Task: estimate the HSE06 result for Pd replacing In in bixbyite indium oxide (space group Ia-3) (in its lowest form at each charge) (remark: not checked against measurements).
Answer: lowest eigenvalue of the elastic dipole tensor in charge state +1, with the Fermi level at the VBM (positive for lattice expansion) -7.7 eV, P_2 (principal elastic dipole components ordered P_1 ≤ P_2 ≤ P_3, positive = expansive), q = +1, E_F = E_VBM -7.7 eV and largest principal value of the elastic dipole tensor in charge state +1 with the Fermi level at the VBM (positive for lattice expansion) -5.9 eV

Q: What does ωB97X-D3(BJ) give for the gas-phase ligand-exchange TS for TiCl4 + Si2H6 → TiHCl3 + SiH3SiH2Cl (singlet path)?
A: The length of the Ti-Cl bond being cleaved is 2.36 Å, the bond order (Mayer) of the Ti–Cl bond undergoing cleavage is 0.70, the length of the Si-H bond being cleaved is 1.67 Å, the bond order (Mayer) of the Si–H bond undergoing cleavage is 0.40, the r_Ti–H (forming bond) is 1.77 Å and the Ti–H Mayer bond order (forming bond) is 0.51.

Q: What does HISS give for Sb replacing Al in alpha-alumina (net spin 1 μB at charge +1 and 0 μB at charge 0) (remark: one charge is never the lowest (negative U); such values missed their lab check)?
A: The structural relaxation energy of the q = +1 state from the atomic positions of the q = 0 state is 1.57 eV, the Huang–Rhys factor in charge state +1, starting from the geometry of charge state 0 is 26, the effective phonon energy at charge +1, +1/0 configuration coordinate is 51 meV, the structural relaxation energy of the q = 0 state from the atomic positions of the q = +1 state is 1.71 eV, the Huang–Rhys factor in charge state 0, starting from the geometry of charge state +1 is 30 and the effective phonon energy at charge 0, +1/0 configuration coordinate is 51 meV.

Q: What does a mean-field microkinetic model on RPBE//rev-vdW-DF2 (worse than guessing on published processes) give for thermal ALD of TiAl on Al-terminated γ-TiAl(110) from TiBr4, then Al(N(CH3)2)3, then H2 (doses: 10 Pa for 2 s then 100 Pa for 10 s then 100 Pa for 10 s, with 5 s purges) (remark: this model missed its lab check; saturation is unsure, as dense layers rebuild the surface; no growth of TiAl; that may be false, as this functional puts deposition too far uphill)?
A: The net Al GPC at 100 °C is -0.080 atoms/nm² and the net Ti GPC at 100 °C is -0.080 atoms/nm².